Computed values

| Compound | Symmetry | System | Functional | Remark | Result |
|---|---|---|---|---|---|
| scandium-doped Hf0.5Zr0.5O2 in the polar Pca2_1 phase, Sc on 6.25% of cation sites with compensating V_O on 1.56% of O sites | - | (111) film at +2% biaxial strain, one quasi-random Hf15Zr15Sc2O63 cell, single domain, axis 1 the long one and 3 along the polarization as counted from fluorite | DFT-r2SCAN | not checked against measurements | elastic constant C11 275 GPa; elastic constant C22 371 GPa; elastic constant C33 377 GPa; elastic constant C23 113 GPa; elastic constant C13 70 GPa; elastic constant C12 97 GPa |
| InGaZnO4 | P2/m | Cr on Ga's site, with its cations ordered, net spin 2 μB at charge +1 and 3 μB at charge 0 | HISS | - | mass-weighted displacement ΔQ between the charge states (+1/0) 2.96 amu^½ Å; largest displacement of an atom between the charge states (+1/0) 0.21 Å |
| tetragonal titanium trialuminide (TiAl3) | I4/mmm | zirconium atom occupying a titanium lattice site, rich limits set by the pure elements or spontaneous vacancies, ignoring other compounds | optB86b-vdW on r2SCAN geometries | not checked against measurements | solution energy (Ti-rich, Zr from bulk Zr) -0.12 eV; solution energy (Al-rich, Zr from bulk Zr) -1.73 eV |
| amorphous SiO2 with 4.1 OH/nm² | - | HfCl4 adsorbed on a full inhibitor layer of trimethoxy(phenyl)silane (bound by SiPh(OMe)3 + H* → SiC8H11O2* + CH4O; 2.1 per nm²), less one molecule per cell,, 1.45 nm² cell | transition-state theory on rev-vdW-DF2//r2SCAN+rVV10 | not checked against measurements; one patch of a glass that a learned potential made; the reference layer relaxed to a lower form; the slab has a lower form; with estimated vibrations | Arrhenius activation energy of molecular desorption (250 °C) 1.14 eV; log10 of the rate constant of molecular desorption in s⁻¹ (150 °C) 4.0; log10 of the rate constant of molecular desorption in s⁻¹ (250 °C) 6.6; log10 of the rate constant of molecular desorption in s⁻¹ (350 °C) 8.4 |
| reaction Ru(cyclo[C(CHCH3)CHCHCHCH])(EtCp)* → Ru(EtCp)* + cyclo[C(CHCH3)CHCHCHCH]* on Ru(10-11) | - | - | optB88-vdW//rev-vdW-DF2 | the same calculation in rev-vdW-DF2 missed its lab check; close to its periodic image, so may depend on the cell's size; no saddle, and the path may rise further | energy of the proposed path's top above the adsorbed reactant 1.15 eV |
| β-trisilicon tetranitride | - | platinum atom occupying a silicon lattice site, net spin 1 μB at charge -1 and 0 μB at charge -2 | DFT-HSE06 | the spin is unsure; from an extrapolated curve; such barriers missed their lab check, and real ones can be far lower | classical capture barrier from the configuration-coordinate curves (hole capture at charge -2) 1.44 eV |
| O vacancy in amorphous In–Ga–Zn–O with a cation ratio In:Ga:Zn of 2:1:1 | - | 171-atom sample no. 5 | DD-PBE0 | a learned potential made the glass; not checked against measurements; corrected for the glass's own relaxation | transition level below conduction band (+2/0, between each charge's most stable site) 0.42 eV |
| gaseous tris(dimethylamido)antimony (Sb(NMe2)3) | - | C atom (bonded to 3 H and N; one of 6 alike), isolated molecule | r2SCAN on r2SCAN+rVV10 geometries | - | Bader charge of C (ground state) 0.32 e; Bader charge of C (with the core hole, counting its charge) -0.77 e; range of the initial-state C 1s shifts over the like atoms (highest less lowest) 0.17 eV |
| one Ir atom on free-standing graphene with a divacancy whose 4 rim atoms are replaced by O | - | where it lands, in a periodic sheet of 70 atoms | r2SCAN+rVV10 | - | work function (on the atom's side) 4.03 eV |
| clean (100)-oriented TiN surface | - | O atom (in C8H10O2Ru; bonded to C, and to Ti of the surface; O-C 1.19 Å, O-surface Ti 2.24 Å) of the adsorbed product of the step Ru(dmbd)(CO)3 → Ru(dmbd)(CO)2* + CO* (dmbd = 2,3-dimethylbutadiene), coverage 0.86 per nm² | r2SCAN ΔSCF on r2SCAN+rVV10 geometries | not checked against measurements; the product may have lower forms | core-level O 1s binding-energy shift (relative to O bonded to C in gaseous Ru(dmbd)(CO)3, after adding the adsorbate-free surface's work function) -3.47 eV; initial-state part of the O 1s shift (relative to O bonded to C in gaseous Ru(dmbd)(CO)3, after adding the adsorbate-free surface's work function) -1.37 eV; final-state (screening) part of the O 1s shift (relative to O bonded to C in gaseous Ru(dmbd)(CO)3, after adding the adsorbate-free surface's work function) -2.10 eV |
| O_i defect in amorphous Ga-Zn oxide, cation ratio Ga:Zn = 1:1 | - | at a site where it rests at charge 0 as a peroxide ion, with O bonded to Ga at 1.98 Å, Zn at 2.15 Å, and O bonded to Ga at 1.92 Å, Zn at 1.98 Å, Zn at 2.15 Å | DFT-r2SCAN | a learned potential made the glass; not checked against measurements, and a related check on crystals missed; one site in one model | transition level above valence band (0/-2) 0.69 eV |
| cubic ruthenium monoaluminide (RuAl) | Pm-3m | randomly placed S atoms on Al sites, 11.8 per 100 lattice sites, or 24% of the Al sites | r2SCAN on PBEsol geometries | - | rough share of the projected density of states at the Fermi level (on Ru) 94 %; rough share of the projected density of states at the Fermi level (on Al) 1 %; rough share of the projected density of states at the Fermi level (on S) 4 % |
| zinc-blende Al0.67Sc0.33N co-doped with 4.17% Be on the cation sublattice and 4.17% O on the anion sublattice | - | stress-free, one quasi-random Al30Sc16Be2N46O2 cell | DFT-r2SCAN | not checked against measurements | energy relative to the wurtzite phase 105.7 meV per formula unit |
| Mo(110) surface with a 1/2 ML (2×1) oxygen overlayer in threefold sites | - | intact adsorbed Sn(NMe2)4, coverage 0.89 per nm² | r2SCAN on r2SCAN+rVV10 geometries | - | work function with the adsorbate 3.96 eV |
| ferroelectric lithium metaniobate | - | zinc atom occupying a lithium lattice site | DFT-HSE06 | this method missed its lab check on levels | emission width at 300 K (hole capture at charge 0) 0.60 eV |
| the reaction CH3O* → HCHO* + H* on Si-terminated C49-TiSi2(021) (axes a < c < b) | - | - | harmonic transition-state theory on r2SCAN+rVV10//rev-vdW-DF2 | the same calculation in rev-vdW-DF2 missed its lab check on barriers; the surface itself rearranges | log10 of the backward rate constant in s⁻¹ (300 °C, per site at unit coverages) 0.9 |
| HfO2 (monoclinic, P21/c) with an overall Al cation-site occupancy of 12.5%, a compensating O-site vacancy fraction of 3.12% and dopants filling in sequence consecutive cation planes parallel to the polar phase's ac plane | - | stress-free, Hf28Al4O62 cell | DFT-PBEsol | not checked against measurements | shortest edge of the pseudocubic cell 5.083 Å; middle edge of the pseudocubic cell 5.122 Å; longest edge of the pseudocubic cell 5.275 Å |
| monoclinic hafnium(IV) oxide | P2_1/c | titanium–nitrogen complex (Ti_Hf–N_i), charge +3, C1 symmetry, local vibrational mode: the 2nd highest of 2 | PBEsol at r2SCAN's lattice | its lab check passed, but had no case like this; the structure may be metastable in r2SCAN; may lie within the host's longitudinal optical band | harmonic wavenumber (96-site cell) 845 cm-1 |
| an O vacancy near the interface of amorphous ZrO2 on amorphous SiO2 | - | 5.6 Å into the amorphous ZrO2 from interface 1, at a site bonded to 3 Zr, Fermi level at the VBM of amorphous ZrO2, against O2 molecules | DFT-r2SCAN | one site in one model; a lower structure may be missing; not checked against measurements | formation energy (charge +2) -0.71 eV |
| SiF3N(CH3)2* → N(CH3)2* + SiF3* reaction on silicon-terminated IrSi(011) (axes b < a < c) | - | - | harmonic transition-state theory on RPBE//rev-vdW-DF2 | - | log10 of the backward rate constant in s⁻¹ (300 °C, per site at unit coverages) -1.1; log10 of the reaction probability per collision from the gas (300 °C) -11.5 |
| a bilayer of MoSSe (S-Mo-Se from the bottom) on MoSe2 in AbA BaB stacking | - | sites lettered from the bottom, anions in capitals, strained to a common lattice | optB86b-vdW | not checked against measurements; sensitive to the choice of valence shells | interlayer spacing between the facing atomic planes 3.105 Å |
| Si0.5Ge0.5(100)-(2×1), with one H on each dimer atom | - | reaction Ge-H* + aniline → Ge-NHPh* + H2, 1.22 nm² cell, gas at 10 Pa | transition-state theory on rev-vdW-DF2//r2SCAN+rVV10 | this method missed its lab check on sticking probabilities; from a constrained structure, not a true saddle; one random arrangement of the alloy; with estimated vibrations | log10 of the net rate per site in s⁻¹, ignoring competing reactions (150 °C) -19.0; log10 of the net rate per site in s⁻¹, ignoring competing reactions (250 °C) -15.5; log10 of the net rate per site in s⁻¹, ignoring competing reactions (350 °C) -13.1; log10 of the net rate per site in s⁻¹, ignoring competing reactions (450 °C) -11.4 |
| amorphous In-Ga-Zn-O (In:Ga:Zn = 1:3:2) | - | O atom (bonded to 1 In and 3 Zn; 3.73 Å from the defect) at an O vacancy (charge +2; the missing O was bonded to 3 Ga; nearest metals Ga at 1.9 Å, Ga at 1.9 Å, Ga at 2.4 Å, Zn at 2.7 Å and Zn at 3.1 Å) | DFT-r2SCAN | not checked against measurements; a learned potential made the glass; without the cell's charged background, about 0.2 eV higher per unit of positive charge; with the core hole its sign may differ | initial-state O 1s binding-energy shift (relative to its element's mean in the defect-free film) 0.12 eV; initial-state O 1s binding-energy shift (relative to the same atom without the defect) 0.09 eV |
| gas-phase reaction Sc(Me-amd)3 → Sc(CH3NC(CH2)NCH3)(Me-amd) + HMe-amd | - | HMe-amd: N,N'-dimethylacetamidine, Me-amd: N,N'-dimethylacetamidinate | transition-state theory on PBE0-D3(BJ) with Lindemann falloff | the same calculation in ωB97M-V missed its lab check on main-group rates; the saddle lies below the separated products | log10 of an upper bound on the rate constant in s⁻¹ (300 °C, in 100 Pa of N2) -6.2 |